Relaxed structures from a DFT study of the aqueous cleavage of the Si-C bond of Si(OH)3-CH3 (a cluster model of a low-k organosilicate) by acid hydrolysis with H3O⁺; 1 further explicit water

They can include metastable forms and fragments. Learned potentials proposed many of the starting structures.

The reactants' complex (1 C, 11 H, 5 O and 1 Si atoms, charge +1, singlet), relaxed in B3LYP-D4 in a continuum of water:
18
pbc="F F F"
O -0.797 -1.046 -0.077
Si -1.095 0.575 0.074
O 0.376 1.189 -0.409
O -2.285 1.072 -0.94
C -1.569 1.082 1.774
O 2.565 -0.084 -0.964
O 1.477 -2.289 -0.91
H -1.494 -1.669 0.185
H 0.461 2.15 -0.513
H -2.215 0.894 -1.891
H -1.692 2.175 1.831
H -2.522 0.614 2.066
H -0.796 0.78 2.497
H 3.226 0.029 -0.256
H 1.758 0.486 -0.727
H 2.188 -1.102 -0.934
H 1.815 -2.89 -0.226
H 0.6 -1.965 -0.581

The products' complex (1 C, 11 H, 5 O and 1 Si atoms, charge +1, singlet), relaxed in B3LYP-D4 in a continuum of water:
18
pbc="F F F"
O -0.607 0.593 1.544
Si -1.586 0.497 0.25
O -1.081 -0.954 -0.382
O -1.453 1.722 -0.81
C 2.184 0.883 -0.82
O 0.853 -2.355 0.319
O -3.179 0.486 0.576
H -0.623 1.381 2.108
H -1.52 -1.325 -1.165
H -0.578 1.958 -1.155
H 3.119 1.041 -1.376
H 2.403 0.391 0.139
H 1.507 0.25 -1.412
H 0.703 -2.707 1.219
H 0.031 -1.75 0.039
H 1.658 -1.8 0.352
H 1.704 1.854 -0.626
H -3.534 -0.165 1.201

The reactants' complex (1 C, 11 H, 5 O and 1 Si atoms, charge +1, singlet), relaxed in B3LYP-D4 in a continuum of water:
18
pbc="F F F"
O -2.12 0.121 1.195
Si -0.572 -0.37 1.026
O -0.726 -1.994 1.094
O -0.057 0.028 -0.548
C 0.651 0.394 2.158
O 1.881 1.504 -1.043
O -1.121 -0.789 -2.656
H -2.322 1.068 1.229
H 0.059 -2.554 1.007
H 0.773 0.652 -0.768
H 0.671 1.488 2.025
H 0.388 0.174 3.204
H 1.661 0.001 1.96
H -0.522 -0.327 -1.424
H 2.7 0.991 -1.152
H 1.764 1.983 -1.88
H -1.03 -1.752 -2.754
H -2.078 -0.619 -2.673

An intermediate (1 C, 11 H, 5 O and 1 Si atoms, charge +1, singlet), relaxed in B3LYP-D4 in a continuum of water:
18
pbc="F F F"
O -1.527 -0.737 -0.109
Si -1.277 0.817 -0.103
O -2.434 1.628 -0.825
O -0.31 1.552 0.89
C 0.581 0.483 -2.017
O 0.219 -2.193 1.129
O 1.353 0.16 2.172
H -0.88 -1.371 0.36
H -0.15 -2.822 1.772
H 0.413 1.021 1.434
H -0.288 1.171 -1.897
H 1.331 1.114 -2.514
H 0.258 -0.349 -2.654
H 1.006 0.107 -1.078
H 0.769 -2.727 0.531
H -2.459 2.6 -0.867
H 2.267 0.304 1.879
H 1.128 -0.759 1.898

An intermediate (1 C, 11 H, 5 O and 1 Si atoms, charge +1, singlet), relaxed in B3LYP-D4 in a continuum of water:
18
pbc="F F F"
O 2.351 -1.985 -0.037
Si 0.899 -1.338 -0.085
O -0.185 -1.512 1
O 0.663 -0.631 -1.485
C 1.635 1.462 0.853
O -2.381 -0.481 0.756
O -1.757 0.473 -1.642
H 2.67 -2.482 0.737
H -1.386 -0.959 0.918
H -0.223 -0.184 -1.643
H 1.875 2.112 1.706
H 2.165 0.507 1.023
H 1.994 1.91 -0.083
H 0.546 1.324 0.81
H -2.513 0.214 1.426
H -2.312 -0.029 -0.14
H -2.306 0.156 -2.38
H -1.736 1.442 -1.732
